Calculated properties

Formula	Space group	System	Method	Remark	Maximum zone-center phonon frequency (no LO-TO splitting) [1/cm]
BaZnO2	R-3m	at 2 GPa	DFT-PBEsol	without LO-TO splitting	762